PaRu2In [Fm-3m], -1.6% biaxial strain in the (001) plane
functional: DFT (PBEsol)
remark: doubtful: the average over energy may be far from the value at the Fermi level itself, and can even change the other way
density of states within about 0.2 eV of the Fermi level: 0.541 states/eV per atom
mean Fermi velocity: 2.883 10⁵ m/s